First-principles data

| Formula | Space group | Case | Method | Remark | Result |
|---|---|---|---|---|---|
| ordered In0.2Al0.8P0.8As0.2 | R3m | ε_[1-100] = -1%, uniaxial | SCAN | - | calculated electronic band gap 1.41 eV |
| Cd3P3S2Sc3Se | Cm | - | BEEF-vdW | doubtful | orientationally averaged effective hole mass (harmonic average) 2.025 m0 |
| Cu-Al compound Cu2Al | P2_1/m | - | hybrid DFT (HSE06) | - | average DOS within approximately ±0.2 eV of the Fermi level 0.174 states/eV per atom |
| silver zinc indium sulfide (AgZn3InS5) | P1 | - | DFT-PBEsol | - | lowest optical phonon frequency at Γ (imaginary shown as negative) 46.14 cm^-1 |
| magnesium lutetium nickel phosphide (MgLuNi2P2) | P-3m1 | - | SevenNet-l3i5 (machine-learned potential) | - | average volume per atom 15.5 Å3/atom |
| ordered Ba0.5Sr0.5Te | R3m | - | DFT (r2SCAN) | - | average volume per atom 40.9 Å3/atom |
| niobium cobalt platinum silicide (NbCoPtSi2) | I-4m2 | - | hybrid DFT (HSE06) | - | Hill shear modulus 85.89 GPa; polycrystalline Young's modulus (Hill) 228.6 GPa; elastic modulus C11 313.6 GPa; elastic modulus C12 186.1 GPa; elastic modulus C13 155.3 GPa; elastic modulus C33 407.4 GPa |
| WV2TaC4 | R3m | - | r2SCAN+SOC | - | average volume per atom 9.9 Å3/atom |